DFT results

Sr3LaPt8 (space group Cm, No. 8), neutral carbon interstitial defect (C_i), 36-atom cell by r²SCAN → density of states within about 0.4 eV of the Fermi level 0.480 states/eV per atom
6R-TaSe2 (space group R3m), I substituting for Se (site 3 of 4), 1 in 16 by HSE06+D3(BJ) → density of states within about 0.4 eV of the Fermi level 0.360 states/eV per atom